DFT results

| crystal | system | functional | remark | shift in the O K-edge absorption threshold with respect to the same atom without the defect [eV] | defect-induced shift of the same atom's O K-edge absorption centroid [eV] |
|---|---|---|---|---|---|
| amorphous In-Ga-Zn oxide (In:Ga:Zn = 3:2:1) | O atom (neighbours Ga at 1.79 Å (which has 4 O), Zn at 1.99 Å (5 O), In at 2.17 Å (6 O); 3.92 Å from the defect) at an O vacancy (charge 0; the missing O was bonded to 2 In, 1 Ga and 1 Zn; nearest metals In at 1.7 Å, Ga at 1.8 Å, Zn at 2.2 Å, In at 2.4 Å and In at 3.4 Å) | LAK with a full core hole on r2SCAN geometries | such values missed their lab check; a learned potential made the glass | -0.41 | 0.13 |